When a two-dimensional crystal of HfPtS4 (in-plane ε_xx = ε_yy = +0.5%) is calculated with RPBE, the ionization potential (IP) is 6.20 eV.
When In2TeSe [R3m] is calculated with PET-OMAD-S+D3(BJ) (machine-learned potential), the lowest ω_opt(Γ) (< 0 if imaginary) is 33.94 cm⁻¹.
We ran PBE on rhombohedral Ta5Al2C3 [R-3m] (in the unit cell of Hf5Al2C3) and found that its near-Fermi-level density of states (DOS, window half-width ≈ 0.2 eV) is 0.400 states/eV per atom.
We ran LDA on trigonal La2O2Se [P-3m1] ([0001] axis strained uniaxially by +1%) (remark: doubtful) and found that its electron band mass is 0.82 m0.
When trigonal TaMoSe4 [P-3m1] is calculated with PBE+D3(BJ), the atomic volume is 20.6 Å³ per atom.
We ran r2SCAN on TaTi2W4Al [P4/mmm] and found that its atomic volume is 16.1 Å³ per atom.
When trigonal W2NbC3 [P-3m1] is calculated with SevenNet-0 (machine-learned potential) (remark: doubtful: it relaxed to a cell whose proportions differ from the given one's by over 8%), the atomic volume is 10.9 Å³ per atom.
When Ca2Fe2GeO7 [P-421m] is calculated with PBE+U, the formation energy from the elements is -2.38 eV/atom.